Simulation summary

reaction Ir(cod)* + O* → Ir(cyclo[CCH2CH2CHCHCH2CH2CH])* + OH* on Ir(211), cod: 1,5-cyclooctadiene | rev-vdW-DF2 (remark: this method puts whole depositions too far uphill) | reaction energy (each species adsorbed separately): -0.34 eV
clean Ru(0001), ordered monolayer of the thiol C11H24OS (R-SH → RS* + ½ H2, R = 11-hydroxyundecyl), 3.97 molecules per nm², 1 per cell | rev-vdW-DF2 (remark: this kind of calculation missed its lab check; such changes were mostly too negative) | change in work function on coating: -2.93 eV
amorphous InGaZnO4, O atom (bonded to 1 In and 2 Zn; 3.82 Å from the defect) at interstitial H (charge -1; as a hydroxyl; nearest metals Ga at 2.4 Å, Ga at 2.4 Å, Zn at 2.6 Å, Zn at 3.1 Å and Zn at 3.1 Å) | LAK on r2SCAN geometries (remark: such values missed their lab check; a learned potential made the glass; metals trap two of the electrons, and in HSE06 such forms are almost never as stable as charge +1; includes a lasting rearrangement of the glass) | quadrupole coupling C_Q of ¹⁷O: 2.80 MHz
pre-reaction complex of the gas-phase silylation RuCl2(CO)3 + Si2H6 → Ru(SiH3)Cl(CO)3 + SiH3Cl, singlet | ωB97X-D3(BJ) | entropy at 298 K and 1 bar relative to the separated reactants: -169.1 J/(mol K) | Ru-H distance (additional bond between the two reactants): 1.74 Å | Ru-H Mayer bond order (additional bond between the two reactants): 0.37 | total Hirshfeld charge on the first reactant's atoms: 0.00 e
outward diffusion of F at the Si-terminated C54-TiSi2(111) surface, axes a < b < c, the most weakly bound atom of an adsorbed layer of 10.3 F atoms/nm² (7 per cell), with the others left on the surface, from its most stable site up to 2.15 Å deep to that on the surface | rev-vdW-DF2 + harmonic transition-state theory (remark: not checked against measurements; the clean surface is partly reconstructed; the layer reconstructs the surface, and other reconstructions may be lower; a whole plane shifted sideways, so it may depend on the slab's size; the saddle leads to a state with a displaced host atom) | log10 of the rate constant in s⁻¹ (200 °C): 8.9 | log10 of the rate constant in s⁻¹ (300 °C): 9.6 | log10 of the rate constant in s⁻¹ (400 °C): 10.1
H-loss channel forming WHF3⁻ in DEA to gaseous WH2F3 | PBE0-D3(BJ)//ωB97X-D3(BJ) (remark: not checked against measurements; a ground state's spin is unsure) | thermochemical threshold energy at 0 K: 0.83 eV
gas-phase ligand-exchange reaction ScCl3 + Zn(C2H5)2 → Sc(C2H5)Cl2 + Zn(C2H5)Cl | ωB97M-V//ωB97X-D3(BJ) (remark: not checked against measurements) | reaction enthalpy at 298 K: 32.3 kJ/mol | Gibbs energy of reaction at 100 °C and 1 bar: 28.8 kJ/mol | Gibbs energy of reaction at 200 °C and 1 bar: 27.8 kJ/mol | Gibbs energy of reaction at 300 °C and 1 bar: 26.8 kJ/mol | Gibbs energy of reaction at 400 °C and 1 bar: 25.7 kJ/mol
B2 YCd in Pm-3m, r2SCAN structure | HSE06 + Boltzmann transport with a constant mean free path (remark: the same calculation in r2SCAN missed its lab check) | apparent carrier density from the size of the mean Hall coefficient at 295 K: 3.86 ×10²² cm⁻³ | Hall mobility at 295 K per nm of mean free path: 1.24 cm²/(V s)
amorphous In-Zn-O with In:Zn = 2:1, In atom (bonded to 7 O; to 6 O without the defect; 3.69 Å from the defect) at interstitial H (charge -1; as H on metal; nearest metals In at 1.9 Å, In at 1.9 Å, In at 3.0 Å, In at 3.1 Å and In at 3.4 Å) | DFT (r2SCAN) (remark: not checked against measurements; a learned potential made the glass; the structure isn't a minimum in HSE06; usually not the lowest form at this charge; without the cell's charged background, about 0.2 eV higher per unit of positive charge; with the core hole its sign may differ) | initial-state In 1s binding-energy shift (relative to its element's mean in the defect-free film): -0.20 eV | initial-state In 1s binding-energy shift (relative to the same atom without the defect): -0.17 eV
amorphous Ga2O3, Ga atom (bonded to 4 O; 2.79 Å from the defect) at an O vacancy holding two H (charge 0; as two H on metals; the missing O was bonded to 3 Ga; nearest metals Ga at 1.8 Å, Ga at 1.8 Å, Ga at 2.5 Å, Ga at 3.1 Å and Ga at 3.5 Å) | DFT (r2SCAN) (remark: such values missed their lab check; a learned potential made the glass) | quadrupole coupling C_Q of ⁷¹Ga: -19.6 MHz | field-gradient asymmetry η: 0.25
(Y, F) co-doped rutile TiO2 with 1 Y replacing Ti and 1 F replacing O in 8 formula units, lowest arrangement found, stress-free, space group Cm, the ideal rutile cell's axes a ≤ b, single domain at 0 K and fixed strain | r2SCAN+rVV10 with PBEsol's Born charges and ε∞ (remark: this method missed its lab check; undoped rutile TiO2 comes out much too soft) | mean static permittivity: 65.1 | static permittivity along a: 66.3 | static permittivity along b: 66.3 | static permittivity along c: 62.6
second transition state in the aqueous cleavage of the Si-O bond of Si(OH)3-OC2H5 (a cluster model of deposited SiO2) by acid hydrolysis with H3O⁺, 3 further explicit waters, etchant at 1 mol/L, associative path; at this point: Si-O breaks and H transfer | B3LYP-D4/C-PCM | Si-O distance (bond to the leaving group): 2.064 Å | magnitude of the imaginary frequency: 460 cm-1
a free-standing (110) film of 7 cation layers cut from zinc blende (F-43m) AlN, indexed on a 4.4 × 4.4 × 4.4 Å cell, bare | LDA on r2SCAN+rVV10 geometries (remark: not checked against measurements) | surface energy (mean of both faces): 2.60 J/m² | energy relative to the bulk wurtzite (P63mc) phase: 668.1 meV per cation | energy of the crystal that it was cut from relative to the bulk wurtzite (P63mc) phase: 45.3 meV per cation | magnitude of the difference between its faces' vacuum levels: 0.00 eV
EtCp-covered Rh(211), 1.07 nm² cell | optB88-vdW//rev-vdW-DF2 (remark: not checked against measurements; a forced packing, past saturation) | mean formation energy per adsorbate (4.7 per nm², against CH4(g) and H2(g)): 6.31 eV
clean Co(0001), surface Co atom (bonded to H and 9 Co; level with the adsorbate-free surface's top heavy atom; one of 2 alike) beside reacted B2H6 (split into B2H5 (on Co) and H (on Co)), coverage 1.19 per nm² | PBEsol ΔSCF on r2SCAN+rVV10 geometries (remark: its lab check passed, but had no case like this; its calibration, in a metal, may not carry over; other products may be lower; about the mean of a spin-split line) | core-level Co 2p3/2 binding energy (from the Fermi level, calibrated to one measured line): 778.20 eV
a-HfSiO4, reaction Hf-O + H2 → Hf-H + H-O of one molecule with one Hf-O bond, at one 2.07 Å bond picked as typical, with the attacked Hf bonded to 6 O, and the leaving O to 1 Si and 2 Hf at angles of 100° and 141° to the bond | PBE0-D3(BJ) on r2SCAN+rVV10 geometries (remark: barely checked against measurements; a learned potential made the glass; probably about 0.2 eV too low, to judge by coupled cluster on molecules; the search is unsure in glasses with a metal; the attacked bond doesn't fully break) | transition-state energy (relative to the free gas and the empty glass): 1.76 eV | activation barrier (from the molecule's lowest state beside the bond): 1.62 eV